compound; symmetry; functional; lowest optical phonon at the zone centre (negative if imaginary) [cm⁻¹]
Nb3Rh; Fm-3m; vdW-DF-cx; 171.0
ScYTa2O8; P2; hybrid DFT (HSE06); 107.7
NaCa2AsO; P4/mmm; MACE-MPA-0+D3(BJ) (machine-learned potential); 90.10
PbBe2ZnSe4; Pm; DFT (r2SCAN); 38.41